Formula & Symmetry & Theory & Remark & Energy of mixing ΔE_mix (reference states: RuBi2 and RuPb2, both in space group Pnnm) [meV per atom] \\
\hline
Bi7PbRu4 & Cm & HSE06 & doubtful: the cell and its end members may not have kept one structure & 30.31 \\